Calculated properties

Calculations on CoNiSnSi (No. 99) (-1.5% biaxial strain parallel to (001), zero out-of-plane strain) with PBE yield a mean Fermi velocity ⟨v_F⟩ of 3.223 10⁵ m/s.
Calculations on MgHgB4C4 (P2/m) with PBE yield a mean distance d_avg of the 14 nearest atoms from the Hg site of 3.456 Å.
With PET-OMAD-S (machine-learned potential), we obtain for Cu6TaNbS8 (P-42m) a volume per atom of 20.0 Å³/atom.
As measured, unstrained YSe (Fm-3m) has a band gap of 0 eV (a metal, no gap). With PBEsol, we obtain for rocksalt yttrium monoselenide (-1.2% equibiaxial strain in (001)) a calculated E_g of 0.00 eV.
Calculations on CsCl-type cesium bromide (at a pressure of 2 GPa) with LDA yield an average electron effective mass of 0.28 mₑ.
Calculations on GaAl5PSb4As (No. 6) (+1.5% equibiaxial strain in (100)) with PBE yield a distance from aluminum to the furthest atom in its first coordination sphere of 2.741 Å and a perpendicular strain ε_⊥ along the (100) normal of -0.916 %.
Calculations on ScGaAl2O6 (R32) (R32 order with 75% unlike pairs) with PBEsol yield a volume per atom of 9.6 Å³/atom.
Calculations on Ge3SiO8 (No. 47) with r²SCAN yield a ρ of 5.780 g/cm3 and a ⟨d_NN⟩ of 1.844 Å.